{"compound": "Hg3SiTe", "space_group": "Pmmm", "method": "MACE-MPA-0 (machine-learned potential)", "mean atomic volume [Å³ per atom]": 26.7}
{"compound": "W3Co3Ge2Si", "space_group": "P-6", "method": "SCAN", "density of states at the Fermi level [states/eV per atom]": 0.749}
{"compound": "ordered Ba0.5Sr0.5ZrO3", "space_group": "Amm2", "system": "uniaxial [001] strain of +1%, laterally clamped", "method": "PBEsol", "strain energy [meV/atom]": 0.937, "σ (uniaxial, tension positive) [GPa]": 2.418}
{"compound": "NbTi3C4", "space_group": "R-3m", "method": "LDA", "E_f [eV per atom]": -0.87}
{"compound": "ZrPtS2Se2", "system": "sheet, +3% uniaxial strain along a shortest lattice vector", "method": "r2SCAN", "in-plane strain perpendicular to the loading direction [%]": -0.751}
{"compound": "PdIr2GeSi2", "space_group": "P4mm", "system": "external pressure of 4 GPa", "method": "r2SCAN", "mean atomic volume [Å³ per atom]": 14.1}
{"compound": "GeBi2Sb2Se7", "space_group": "P3m1", "method": "r2SCAN", "remark": "doubtful: the gap is so narrow that the bands may be inverted", "me* [m_e]": 0.14}
{"compound": "ordered Sn0.25Ge0.5Si0.25O2", "space_group": "P-1", "method": "PBEsol", "calculated minimum direct energy gap [eV]": 1.798}
{"compound": "cubic cesium lead tribromide", "system": "(111) biaxial strain, ε = -2%", "method": "AM05", "strain energy [meV/atom]": 2.158, "avg. in-plane stress (+ = tension) [GPa]": -0.399}
{"compound": "MgSn5O6", "space_group": "Pm", "method": "PBE", "mh* (harmonic average over directions) [m_e]": 0.832}
{"compound": "YGe2TaO8", "space_group": "I-4m2", "method": "PBE", "mh* (harmonic average over directions) [m_e]": 2.734}
{"compound": "TiV2NbO8", "space_group": "Cmm2", "system": "-1% strain applied along the [001] axis", "method": "PBEsol", "total magnetic moment per atom [μB per atom]": 0.25}
{"compound": "EuSnN2", "space_group": "P3m1", "method": "PBEsol", "mean atomic volume [Å³ per atom]": 17.6}
{"compound": "Ti5HfCN5", "space_group": "Cm", "method": "PET-MAD-S 1.6 (machine-learned potential)", "E_f [eV per atom]": -1.85}
{"compound": "Zr3TiN2", "space_group": "Pm", "system": "+2.4% biaxial strain in the (010) plane", "method": "PBEsol", "cell length a [Å]": 5.405, "unit cell dimension b [Å]": 3.173, "c [Å]": 10.73, "volumetric mass density [g/cm^3]": 6.307, "average nearest-neighbor distance [Å]": 2.190, "shortest Ti nearest-neighbour distance [Å]": 2.087}
{"compound": "L11 NiCu", "system": "external pressure of 1.5 GPa", "method": "PBE", "D(E) averaged from about 0.2 eV below to about 0.2 eV above EF [states/eV per atom]": 0.912, "average Fermi velocity [10⁵ m/s]": 3.321}